Calculated properties

When MgSr$_{2}$AsP (space group Cmc2$_{1}$) is calculated with r2SCAN+rVV10 shifted to the HSE06 gap, the computed excess of the optical onset over the energy gap is 0.26 eV, the photon energy at which the direct absorption coefficient reaches 10 μm⁻¹ is 2.76 eV, the optical absorption coefficient for vertical transitions at a wavelength of 589 nm is 0.00 per μm and the theoretical maximum power conversion efficiency of a 0.5 μm thick solar cell from direct absorption is 15.4 %.
When Mo$_{2}$AcCsO$_{7}$ (space group P4/mmm) is calculated with r2SCAN+U shifted to the HSE06 gap, the computed excess of the optical onset over the energy gap is 0.53 eV, the photon energy at which the direct absorption coefficient reaches 10 μm⁻¹ is 3.21 eV, the optical absorption coefficient for vertical transitions at a wavelength of 589 nm is 0.56 per μm and the theoretical maximum power conversion efficiency of a 0.5 μm thick solar cell from direct absorption is 11.5 %.
When ZrTl$_{2}$SeS$_{2}$ (space group P2$_{1}$/m) is calculated with r2SCAN+rVV10 shifted to the HSE06 gap, the computed excess of the optical onset over the energy gap is 0.49 eV, the photon energy at which the direct absorption coefficient reaches 10 μm⁻¹ is 2.56 eV, the optical absorption coefficient for vertical transitions at a wavelength of 589 nm is 4.3 per μm and the theoretical maximum power conversion efficiency of a 0.5 μm thick solar cell from direct absorption is 20.5 %.
When CuTl$_{2}$KCl$_{5}$ (space group Ibam) is calculated with r2SCAN+rVV10 shifted to the HSE06 gap, the computed excess of the optical onset over the energy gap is 0.02 eV, the photon energy at which the direct absorption coefficient reaches 10 μm⁻¹ is 1.25 eV, the optical absorption coefficient for vertical transitions at a wavelength of 589 nm is 5.4 per μm and the theoretical maximum power conversion efficiency of a 0.5 μm thick solar cell from direct absorption is 32.3 %.
When CrInNa$_{2}$S$_{4}$ (space group P2/m) is calculated with r2SCAN shifted to the HSE06 gap, the computed excess of the optical onset over the energy gap is 0.40 eV, the photon energy at which the direct absorption coefficient reaches 10 μm⁻¹ is 3.16 eV, the optical absorption coefficient for vertical transitions at a wavelength of 589 nm is 0.00 per μm and the theoretical maximum power conversion efficiency of a 0.5 μm thick solar cell from direct absorption is 5.3 %.
When Ba$_{8}$As$_{3}$PBr$_{4}$ (space group R-3m) is calculated with r2SCAN+rVV10 shifted to the HSE06 gap, the computed excess of the optical onset over the energy gap is 0.02 eV, the photon energy at which the direct absorption coefficient reaches 10 μm⁻¹ is 2.48 eV, the optical absorption coefficient for vertical transitions at a wavelength of 589 nm is 6.8 per μm and the theoretical maximum power conversion efficiency of a 0.5 μm thick solar cell from direct absorption is 26.6 %.
We ran r2SCAN shifted to the HSE06 gap on RbPtIrO6 (space group P312) and found that its computed excess of the optical onset over the energy gap is 0.46 eV, its photon energy at which the direct absorption coefficient reaches 10 μm⁻¹ is 1.47 eV and its theoretical maximum power conversion efficiency of a 0.5 μm thick solar cell from direct absorption is 20.9 %.
We ran r2SCAN+rVV10 shifted to the HSE06 gap on CuRb$_{2}$CsCl$_{5}$ (space group Ibam) and found that its computed excess of the optical onset over the energy gap is 0.06 eV, its photon energy at which the direct absorption coefficient reaches 10 μm⁻¹ is 3.68 eV, its optical absorption coefficient for vertical transitions at a wavelength of 589 nm is 0.00 per μm and its theoretical maximum power conversion efficiency of a 0.5 μm thick solar cell from direct absorption is 13.0 %.
We ran r2SCAN shifted to the HSE06 gap on OsNd$_{2}$O$_{5}$ (space group I4/m) (remark: 4f levels left out) and found that its computed excess of the optical onset over the energy gap is 0.15 eV, its photon energy at which the direct absorption coefficient reaches 10 μm⁻¹ is 2.38 eV, its optical absorption coefficient for vertical transitions at a wavelength of 589 nm is 1.8 per μm and its theoretical maximum power conversion efficiency of a 0.5 μm thick solar cell from direct absorption is 16.3 %.
We ran r2SCAN shifted to the HSE06 gap + spin-orbit coupling on MgBiKS$_{3}$ (space group P2$_{1}$/m) and found that its computed excess of the optical onset over the energy gap is 0.16 eV, its photon energy at which the direct absorption coefficient reaches 10 μm⁻¹ is 2.48 eV, its optical absorption coefficient for vertical transitions at a wavelength of 589 nm is 0.00 per μm and its theoretical maximum power conversion efficiency of a 0.5 μm thick solar cell from direct absorption is 14.8 %.
When RuNiSe$_{4}$ (space group P2$_{1}$/c) is calculated with r2SCAN shifted to the HSE06 gap, the computed excess of the optical onset over the energy gap is 0.27 eV, the photon energy at which the direct absorption coefficient reaches 10 μm⁻¹ is 1.72 eV, the optical absorption coefficient for vertical transitions at a wavelength of 589 nm is 23 per μm and the theoretical maximum power conversion efficiency of a 0.5 μm thick solar cell from direct absorption is 21.0 %.
When PtSrPoO$_{6}$ (space group P312) is calculated with r2SCAN shifted to the HSE06 gap, the computed excess of the optical onset over the energy gap is 0.42 eV, the photon energy at which the direct absorption coefficient reaches 10 μm⁻¹ is 2.74 eV, the optical absorption coefficient for vertical transitions at a wavelength of 589 nm is 0.00 per μm and the theoretical maximum power conversion efficiency of a 0.5 μm thick solar cell from direct absorption is 6.8 %.
We ran r2SCAN+rVV10 shifted to the HSE06 gap on AuYBaSe$_{2}$S (space group Cmcm) and found that its computed excess of the optical onset over the energy gap is 0.49 eV, its photon energy at which the direct absorption coefficient reaches 10 μm⁻¹ is 3.17 eV, its optical absorption coefficient for vertical transitions at a wavelength of 589 nm is 0.00 per μm and its theoretical maximum power conversion efficiency of a 0.5 μm thick solar cell from direct absorption is 10.5 %.
When Dy2S3 (space group Pnma) is calculated with r2SCAN shifted to the HSE06 gap (remark: 4f levels left out), the computed excess of the optical onset over the energy gap is 0.72 eV, the photon energy at which the direct absorption coefficient reaches 10 μm⁻¹ is 2.82 eV, the optical absorption coefficient for vertical transitions at a wavelength of 589 nm is 1.2 per μm and the theoretical maximum power conversion efficiency of a 0.5 μm thick solar cell from direct absorption is 14.1 %.
When RbNaCo2Cl8 (space group No. 1) is calculated with r2SCAN+U+rVV10 shifted to the HSE06 gap, the computed excess of the optical onset over the energy gap is 0.01 eV, the photon energy at which the direct absorption coefficient reaches 10 μm⁻¹ is 2.88 eV, the optical absorption coefficient for vertical transitions at a wavelength of 589 nm is 0.00 per μm and the theoretical maximum power conversion efficiency of a 0.5 μm thick solar cell from direct absorption is 11.5 %.
When NpRa$_{4}$N$_{5}$ (space group I4) is calculated with r2SCAN shifted to the HSE06 gap, the computed excess of the optical onset over the energy gap is 0.85 eV, the photon energy at which the direct absorption coefficient reaches 10 μm⁻¹ is 2.74 eV, the optical absorption coefficient for vertical transitions at a wavelength of 589 nm is 0.56 per μm and the theoretical maximum power conversion efficiency of a 0.5 μm thick solar cell from direct absorption is 10.9 %.
We ran r2SCAN+rVV10 shifted to the HSE06 gap on Se (space group P2$_{1}$2$_{1}$2$_{1}$) and found that its computed excess of the optical onset over the energy gap is 0.09 eV, its photon energy at which the direct absorption coefficient reaches 10 μm⁻¹ is 2.51 eV, its optical absorption coefficient for vertical transitions at a wavelength of 589 nm is 0.00 per μm and its theoretical maximum power conversion efficiency of a 0.5 μm thick solar cell from direct absorption is 14.7 %.
We ran r2SCAN+rVV10 shifted to the HSE06 gap on HgMgSe$_{2}$ (space group I-42d) and found that its computed excess of the optical onset over the energy gap is 0.04 eV, its photon energy at which the direct absorption coefficient reaches 10 μm⁻¹ is 2.81 eV, its optical absorption coefficient for vertical transitions at a wavelength of 589 nm is 5.0 per μm and its theoretical maximum power conversion efficiency of a 0.5 μm thick solar cell from direct absorption is 27.4 %.
We ran r2SCAN shifted to the HSE06 gap on Cs2Rb3OsO6 (space group C2/m) and found that its computed excess of the optical onset over the energy gap is 0.05 eV, its photon energy at which the direct absorption coefficient reaches 10 μm⁻¹ is 1.38 eV, its optical absorption coefficient for vertical transitions at a wavelength of 589 nm is 0.00 per μm and its theoretical maximum power conversion efficiency of a 0.5 μm thick solar cell from direct absorption is 12.9 %.
When Cd$_{4}$KAsP$_{2}$ (space group R-3m) is calculated with r2SCAN+rVV10 shifted to the HSE06 gap, the computed excess of the optical onset over the energy gap is 0.04 eV, the photon energy at which the direct absorption coefficient reaches 10 μm⁻¹ is 2.05 eV, the optical absorption coefficient for vertical transitions at a wavelength of 589 nm is 17 per μm and the theoretical maximum power conversion efficiency of a 0.5 μm thick solar cell from direct absorption is 16.3 %.
We ran r2SCAN+rVV10 shifted to the HSE06 gap on YO (space group P-3m1) and found that its computed excess of the optical onset over the energy gap is 0.29 eV, its photon energy at which the direct absorption coefficient reaches 10 μm⁻¹ is 1.63 eV, its optical absorption coefficient for vertical transitions at a wavelength of 589 nm is 34 per μm and its theoretical maximum power conversion efficiency of a 0.5 μm thick solar cell from direct absorption is 24.2 %.
When Mo$_{2}$WS$_{6}$ (space group P3m1) is calculated with r2SCAN+rVV10 shifted to the HSE06 gap, the computed excess of the optical onset over the energy gap is 0.63 eV, the photon energy at which the direct absorption coefficient reaches 10 μm⁻¹ is 2.27 eV, the optical absorption coefficient for vertical transitions at a wavelength of 589 nm is 1.7 per μm and the theoretical maximum power conversion efficiency of a 0.5 μm thick solar cell from direct absorption is 14.1 %.
We ran r2SCAN shifted to the HSE06 gap on NiGeS (space group Pca2$_{1}$) and found that its computed excess of the optical onset over the energy gap is 0.49 eV, its photon energy at which the direct absorption coefficient reaches 10 μm⁻¹ is 1.28 eV, its optical absorption coefficient for vertical transitions at a wavelength of 589 nm is 43 per μm and its theoretical maximum power conversion efficiency of a 0.5 μm thick solar cell from direct absorption is 7.4 %.
When Zn$_{4}$LiAs$_{3}$ (space group R-3m) is calculated with r2SCAN shifted to the HSE06 gap, the computed excess of the optical onset over the energy gap is 1.05 eV, the photon energy at which the direct absorption coefficient reaches 10 μm⁻¹ is 1.96 eV, the optical absorption coefficient for vertical transitions at a wavelength of 589 nm is 18 per μm and the theoretical maximum power conversion efficiency of a 0.5 μm thick solar cell from direct absorption is 12.1 %.